Simulation summary

Task: estimate the HSE06 result for orthorhombic Sr2ZnSbBi (space group Cmc21) (remark: doubtful: a reported test of magnetic order or of stability may not show what is said of it).
Answer: computed bandgap energy 0.66 eV